Computed values

α-aluminium trifluoride, point defect Agᵢ by r²SCAN (remark: the guest may have taken a host atom's site) -> nearest-neighbour distance d_NN of Ag (neighbour: F), charge -1 2.40 angstrom